1. ruthenium [P63/mmc], Ag impurity on the (0001) surface, unreconstructed, with the B step (close-packed, with a triangular microfacet), on the vicinal (01-19) surface with terraces 10.5 Å wide on average, between A and B steps in turn, one Ag per 8.1 Å of step, with Ag attached to the step as an adatom: PBEsol vertical distance above the unrelaxed step edge 0.10 Å, lateral distance from the unrelaxed step edge (positive towards the lower terrace) 2.37 Å, shortest Ag-Ru interatomic distance 2.73 Å